At the r2SCAN+U level, Fe₃Ti(PO₄)₆ (space group R3, No. 146) shows a log moment slope with log volume of 0.04 and a hydrostatic bulk modulus of 28.9 GPa. According to r2SCAN meta-GGA, Ag2Mg2AsO6 (space group C2/m) has a log moment slope with log volume of -4.20 and a hydrostatic bulk modulus of 68.7 GPa.